First-principles data

rev-vdW-DF2 gives the band of the Si-O stretch of OH bonded to Hf and Si (one mode per cell) at the reacting site before the step (O)2HfCl2* + H2O → (O)2HfCl(OH)* + HCl (earlier: HfCl4 binds at O-H and loses Cl as HCl, then the grafted group loses Cl as HCl to another O-H) on SiO2 (amorphous, surface OH: 4.1 nm⁻²) (1.5 nm² surface cell) (remark: one small patch, and a learned potential made the glass) a mean length of the stretching bonds of 1.696 Å.
r²SCAN gives α-Ga2O3 (R-3c) doped with Ce on 3.12% of the Ga sites (1.3×10²¹ cm⁻³) (periodically doped with neutral impurities, r2SCAN cell parameters from before doping, excluding SOC) (remark: the same calculation in HSE06 missed its lab check; dopant states pin the Fermi level, so the carrier count is an estimate) an optical effective mass (undoped host with as many electrons in rigid bands) of 0.324 m_e and a unscreened plasma energy (undoped host with as many electrons in rigid bands) of 1.10 eV.
HISS predicts that a nearest-neighbor W_Hf–Vac_O pair in baddeleyite-type HfO2 (O site, CN = 3 (Hf), d_avg = 2.08 Å, M = 1 μB (q = +3), 2 μB (q = +2)) (remark: the spin is unsure; the pair isn't bound at some charges; the host also self-traps holes; such values missed their lab check) has an emission width at 0 K (hole capture at charge +2) of 0.56 eV.
LAK on r²SCAN geometries gives a Ga atom (neighbours O at 1.82, 1.88 and 1.91 Å; nearest metal Zn at 2.89 Å; 4.85 Å from the defect) with the most spin in its sphere at an O vacancy (charge +1; the missing O was bonded to 2 Ga and 1 Zn; nearest metals Ga at 1.9 Å, Zn at 2.3 Å, Ga at 2.4 Å, Zn at 3.1 Å and Ga at 3.5 Å) in In-Ga-Zn oxide (amorphous, 1:1:2 metal atomic ratio) (remark: a learned potential made the glass; this form is never the stable one in HSE06) a net s spin on the atom (in its PAW sphere) of 0.103 electrons, a net p spin on the atom (in its PAW sphere) of 0.091 electrons and a net d spin on the atom (in its PAW sphere) of 0.010 electrons.
LAK on r²SCAN geometries gives an O atom (bonded to 2 Ga and 1 Zn; 2.60 Å from the defect) at interstitial H (charge +1; as a hydroxyl; nearest metals Ga at 2.4 Å, Zn at 2.6 Å, Ga at 2.6 Å, Zn at 3.1 Å and Ga at 3.1 Å) in amorphous Ga-Zn-O with Ga:Zn = 5:1 (remark: such values missed their lab check; a learned potential made the glass; includes a lasting rearrangement of the glass) a quadrupole coupling C_Q of ¹⁷O of 4.34 MHz.
r²SCAN gives vacancy-assisted germanium migration in titanium tantalum nitride TiTaN2 (space group #141) (ordered compound, not a random alloy, X_N–V_N pair (X = migrating atom)) a Bader charge of Ge (in the lowest state) of -1.25 e, a magnetic moment of Ge (in the lowest state) of 0 μB, a relaxation volume (in the lowest state) of 12.2 Å³, a shortest Ge-Ti distance (in the lowest state) of 2.34 Å, a shortest Ge-Ta distance (in the lowest state) of 2.41 Å and a shortest Ge-N distance (in the lowest state) of 2.94 Å.
r²SCAN+rVV10//rev-vdW-DF2 predicts that the surface step SiClOC(CH3)(CHC(CH3)(O))* → SiOC(CH3)(CHC(CH3)(O))* + Cl* on the Co/Si-terminated CoSi2(110) surface (remark: the same calculation in rev-vdW-DF2 missed its lab check) has an activation barrier from the adsorbed reactant of 0.73 eV.
TASK on r²SCAN geometries predicts that 4H-SiC (P63mc) with Mg on 6.25% of the C sites (3.0×10²¹ cm⁻³) (periodic array of neutral dopants, site beside 4 Si (quasi-cubic), at the undoped r2SCAN lattice, site symmetry 1, no spin-orbit coupling) (remark: not checked against measurements; the structure may be peculiar to so small a cell; another form is close in energy, and other methods may prefer it) has a shift on doping of the lowest level into which the valence band edge splits of -0.236 eV, a spectral weight of the lowest level into which the valence band edge splits of 39 %, a shift on doping of the second-lowest level into which the valence band edge splits of -0.175 eV and a spectral weight of the second-lowest level into which the valence band edge splits of 33 %.
PBEsol on r²SCAN geometries gives Cd on Ta's site in Ta2C (space group P-3m1) (remark: not checked against measurements) a solution energy (against bulk Cd and bulk Ta) of 3.75 eV.
ωB97M-V//r²SCAN+rVV10 gives PH3 adsorbed on fluorinated rutile GeO2(110), with 5.6 terminal F and 5.6 bridging F per nm² (coverage 0.93 per nm², intact) (remark: not checked against measurements; depends on the slab's thickness) an adsorption energy (negative if bound) of -0.23 eV.
r²SCAN+rVV10//rev-vdW-DF2 predicts that the reaction AlH3(N(CH3)3)* → AlH2(N(CH3)3)* + H* on Al-terminated θ-CuAl2(001) precovered with 2.2 Me-amd per nm² (1.83 nm² cell, Me-amd: N,N'-dimethylacetamidinate) (remark: the same calculation in rev-vdW-DF2 missed its lab check on clean surfaces' barriers; the layer has a lower arrangement that the search missed; the layer rearranges into a higher form than its reference, and a lower one may exist; the clean surface's cell may differ in width) has an energy of the transition state less that on the clean surface, both relative to the gas of 0.78 eV.
binary-encounter-Bethe (BEB) theory on G0W0 levels//ωB97X-D3(BJ) predicts that gaseous HfEt (name: ethylhafnium) (remark: not checked against measurements) has a total electron-impact ionization cross section at 8 eV of 1.19 Å², a total electron-impact ionization cross section at 10 eV of 2.66 Å², a total electron-impact ionization cross section at 12 eV of 4.05 Å², a total electron-impact ionization cross section at 15 eV of 5.99 Å², a total electron-impact ionization cross section at 20 eV of 8.83 Å² and a total electron-impact ionization cross section at 30 eV of 12.0 Å².
r²SCAN on HSE06 geometries predicts that Os on Ti's site in tetragonal SrTiO3 (space group I4/mcm) (charge +2, spin 1, about C1 symmetry, nucleus: Sr with 12 O at 2.66 to 2.88 Å, 3.42 Å from the atom with the most spin, mean of 2 alike) (remark: some of the distortion may be the host's own; the isotropic part lacks core polarization) has an isotropic ⁸⁷Sr hyperfine coupling a of -0.91 MHz and an axial ⁸⁷Sr hyperfine coupling b (A∥ = a + 2b) of -0.11 MHz.
HISS gives N on O's site near the interface of Al2O3 on GaN(0001) (4.7 Å into the amorphous Al2O3 from interface 1, the Ga face, (0001), of GaN against Al2O3, at a site bonded to 3 Al) (remark: one site in one model; shallow levels aren't counted) a stable charge with the Fermi level at the VBM of GaN of 1 e and a stable charge with the Fermi level at the CBM of GaN of -1 e.
rev-vdW-DF2 gives the band of the Si-Cl stretch of Cl bonded to Si (mixed with the motion of the slab's own bonds; one mode per cell) at the reacting site after the step SiCl4(g) → SiCl3* + Cl* (at two bonded surface atoms (bare Si and bare Si)) on Si(110) covered with hydrogen except at the reacting site (1.3 nm² surface cell) (remark: the product may have lower forms) a mean length of the stretching bonds of 2.105 Å.
ωB97M-V/SMD//B3LYP-D4 gives the second transition state (TS2) of neutral aqueous hydrolysis of the Si–N bond in the Si3N4 cluster model Si(NH2)2(OH)–NHSiH3 (6 further explicit waters, in pure water, associative path; at this point: H transfer) a Si-N Wiberg bond order (bond to the leaving group) of 0.75, an intrinsic atomic orbital charge on the central Si of 1.75 e and an intrinsic atomic orbital charge on the leaving N of -1.19 e.
LAK on r²SCAN geometries predicts that an O atom (bonded to 1 In and 2 Ga; 3.00 Å from the defect) at an O vacancy with one H 2.1 Å away (charge -1; as H on metal; the missing O was bonded to 2 Ga and 1 Zn; the metals nearest to the vacant site are Ga at 1.4 Å, Ga at 1.4 Å, Zn at 1.9 Å, Ga at 3.8 Å and In at 3.8 Å) in amorphous InGaZnO4 with a low mass density of 5.24 g cm⁻³ (remark: such values missed their lab check; a learned potential made the glass; metals trap two of the electrons, and in HSE06 such forms are almost never as stable as charge +1) has a quadrupole coupling C_Q of ¹⁷O of 3.90 MHz.
r²SCAN gives an O atom (bonded to 2 In and 1 Ga; 3.86 Å from the defect) at an O vacancy holding one H (charge -1; as H on metal; the missing O was bonded to 3 In and 1 Ga; nearest metals Ga at 1.7 Å, In at 2.0 Å, In at 2.4 Å, In at 2.7 Å and In at 2.9 Å) in amorphous In-Ga-O with In:Ga = 1:1 (remark: not checked against measurements; a learned potential made the glass; the structure isn't a minimum in HSE06; it may ionize in a larger cell; metals trap two of the electrons, and in HSE06 such forms are almost never as stable as charge +1; without the cell's charged background, about 0.2 eV higher per unit of positive charge; with the core hole its sign may differ) an initial-state O 1s binding-energy shift (relative to its element's mean in the defect-free film) of -0.13 eV and an initial-state O 1s binding-energy shift (relative to the same atom without the defect) of 0.27 eV.
GGA-PBEsol predicts that the indium arsenide InAs (space group #216) ((110) biaxial tension, equal in-plane strains, zero out-of-plane normal stress) (remark: not checked against measurements) has an ideal biaxial strength (first peak of the true stress) of 9.33 GPa and an engineering biaxial strain at the peak stress of 16 %.
harmonic transition-state theory on r²SCAN+rVV10//rev-vdW-DF2 gives *HCHO → *CH2 + *O on the Si/Ti-terminated Ti5Si3(0001) facet (remark: the same calculation in rev-vdW-DF2 missed its lab check on barriers; run without spin, with rev-vdW-DF2's change with spin added; the program warned about an electronic state; an adsorbed atom has sunk below the surface) a log10 of the backward rate constant in s⁻¹ (300 °C, per site at unit coverages) of -17.9.
HSE06 on r²SCAN geometries predicts that an In atom (neighbours O at 2.10, 2.10, 2.22, 2.34 and 2.43 Å; H at 1.82 Å; nearest metal In at 3.23 Å; 1.82 Å from the defect) at interstitial H (charge -1; as H on metal; nearest metals In at 1.8 Å, In at 1.9 Å, Ga at 2.8 Å, In at 3.1 Å and In at 3.4 Å) in amorphous In-Ga oxide (In:Ga = 3:1) (remark: such values missed their lab check, which had only other elements; a learned potential made the glass; usually not the lowest form at this charge) has a quadrupole coupling C_Q of ¹¹⁵In of -294 MHz and a field-gradient asymmetry η of 0.82.
r²SCAN on r²SCAN+rVV10 geometries predicts that a C atom (in C5H7O2; bonded to 3 H and C; one of 2 alike) of reacted acetylacetone (enol) (split into C5H7O2 (on Si) and H (on N)) on bare β-Si3N4(10-10) (coverage 0.76 per nm²) (remark: other products may be lower; less sure, as electrons probably drifted into a level that the hole pulls down) has a Bader charge of C (with the core hole, counting its charge) of -1.16 e and an adsorbate's gain of Bader electrons with the core hole (which overstates the charge transfer) of 0.39.
LC-ωPBE-D3(BJ)/SMD//B3LYP-D4 gives the aqueous HF + H3O⁺ etch step on an oxidized Nb nitride surface (cluster NbO(OH)2-NHNbO(OH)2, Nb-N bond broken) (route starting with metal binding of the new group, in 1 M pre-associated etchant with 3 extra explicit solvent waters) (remark: this method missed its lab check; the change with temperature is unreliable; the metal has fewer neighbors than in many solids, so may react far more easily than its film; the metal may hold too few waters; ωB97M-V's barriers on metals are below measured ones; forms with a further bridge, which can be much lower, were left out) a log10 of the Eyring rate per bond in s⁻¹ (80 °C, 1 mol/L of preassociated etchant) of 7.8.
PBE0-D3(BJ)/SMD//B3LYP-D4 predicts that the aqueous cleavage of the Sc-O bond of Sc(OH)2(H2O)-OSc(OH)2(H2O) (a cluster model of Sc2O3) by water (3 further explicit waters, in pure water, hydrolysis) (remark: this method missed its lab check; the metal has fewer neighbors than in many solids, so may react far more easily than its film; the metal may hold too few waters; ωB97M-V's barriers on metals are below measured ones; forms with a further bridge, which can be much lower, were left out) has a Gibbs energy barrier at 25 °C (largest rise from the reactants or any minimum reached first) of 28.2 kJ/mol and a log10 of the Eyring rate per bond in s⁻¹ (25 °C, in pure water) of 7.8.
PBEsol on HSE06 geometries predicts that Y on Zr's site next to Y on Zr's site in monoclinic ZrO2 (space group P21/c) (charge -1, spin 1/2, about C1 symmetry, nucleus: Y with 7 O at 2.18 to 2.34 Å, part of the defect, 2.34 Å from the atom with the most spin) (remark: this charge is never the stable one; the isotropic part lacks core polarization) has an isotropic ⁸⁹Y hyperfine coupling a of 3.34 MHz and an axial ⁸⁹Y hyperfine coupling b (A∥ = a + 2b) of 0.05 MHz.
r²SCAN gives interstitial H near the interface of ZrO2/SiO2 on Si(001) (1.3 Å into the amorphous SiO2 from interface 1, the upper (001) face of Si against SiO2, bonded to 1 O at charge +1, bonded to 1 Si at charge -1, Fermi level at the VBM of Si, against H2 molecules) (remark: one site in one model; not converged with the cell's size; its depth differs with its charge; not checked against measurements) a formation energy (charge -1) of 1.45 eV.
harmonic transition-state theory on RPBE//rev-vdW-DF2 predicts that the elementary step Si3H8(ads) → SiH3SiHSiH3(ads) + H(ads) on NiSi(111) terminated by both Ni and Si, at a 1-dimethylamino-2-propoxide precoverage of 1.9 nm⁻² (1.54 nm² cell, dmap: 1-dimethylamino-2-propoxide) (remark: the layer has a lower arrangement that the search missed; any barrier to entering the layer is left out) has a log10 of the reaction probability per collision from the gas (300 °C, if the layer doesn't block it) of -12.0.
r²SCAN+rVV10 gives t-HfO2:Ho (P42/nmc) with 12.5% Ho on the cation sublattice and 3.12% charge-compensating V_O on the O sublattice (cell and ions relaxed to zero stress, single Hf28Ho4O62 SQS cell) (remark: the tetragonal cell is distorted, and is tetragonal only on average; the cell is held, and may deform if free) a mean Born effective charge of Ho of 3.97 e, a mean Born effective charge of Hf of 5.20 e and a mean Born effective charge of O of -2.60 e.
ωB97M-V/SMD//B3LYP-D4 gives aqueous-phase Si–O bond cleavage by H2O in a Si(CH3)2(OH)-OH cluster model of low-k organosilicate glass (extra explicit H2O: 3, medium: pure water, mechanism: associative) (remark: this method missed its lab check) a gas-phase electronic part of the Gibbs energy barrier at 25 °C of 56.1 kJ/mol, a continuum solvation part of the Gibbs energy barrier at 25 °C of 18.5 kJ/mol, a zero-point part of the Gibbs energy barrier at 25 °C of 13.3 kJ/mol, a thermal enthalpy part of the Gibbs energy barrier at 25 °C of -5.5 kJ/mol and an entropic (-TΔS) part of the Gibbs energy barrier at 25 °C of 54.4 kJ/mol.
HSE06 ΔSCF predicts that a Hf atom (bonded to 7 O at 1.99 to 2.61 Å and 1 F at 2.17 Å; bonded to the added F; 0.7 Å into the orthorhombic Hf0.5Zr0.5O2 from the interface) at an O vacancy with added F (charge +1; 0.7 Å into the orthorhombic Hf0.5Zr0.5O2 from the interface) in a stack of o-phase Hf0.5Zr0.5O2(100) on an amorphous SiO2 layer (remark: atoms' shifts narrowly missed their lab check; one small model of the interface; the alloy is an ordered stand-in; the frozen core made Hf's shifts 21% too large in test molecules) has a core-level Hf 4f binding-energy shift (relative to the same atom without the defect) of 0.78 eV.
HSE06 ΔSCF on r²SCAN+rVV10 geometries predicts that a Ni atom (in C3NiO3; bonded to 3 C, and to O of the surface) of the adsorbed product of the step Ni(CO)4 → Ni(CO)3* + CO on hydroxylated α-Al2O3(0001) slab carrying 15.3 bridging OH groups per square nanometer of surface (surface coverage 0.73 nm⁻²) (remark: its lab check passed, but had no case like this; its calibration, in a metal, may not carry over; the product may have lower forms; less sure for a transition metal in a compound) has a core-level Ni 2p3/2 binding energy (from the vacuum level of the adsorbate-free surface, calibrated to one measured line) of 859.31 eV.
optB86b-vdW on r²SCAN geometries predicts that dissolved Fe in niobium nitride NbN (space group #187) (element-rich limits at μ_i = μ_i(pure element) or where a vacancy formation energy reaches zero, other compounds neglected) (remark: the same calculation in r2SCAN missed its lab check) has an equilibrium activation energy of diffusion by Nb vacancies, from its most stable site (Nb-rich) of 6.05 eV, an equilibrium activation energy of diffusion by N vacancies, from its most stable site (Nb-rich) of 6.00 eV, an equilibrium activation energy of diffusion by Nb vacancies, from its most stable site (N-rich) of 3.38 eV and an equilibrium activation energy of diffusion by N vacancies, from its most stable site (N-rich) of 14.01 eV.